Computed values

According to PBEsol, monoclinic Sn4Se5S3 in Cm (biaxial ε∥ = -2%, (010) plane) has a mean atomic volume of 24 Å³/atom.

At the CHGNet 0.3.0 (machine-learned potential) level, Mg2SSe in P-4m2 shows a mean atomic volume of 25 Å³/atom.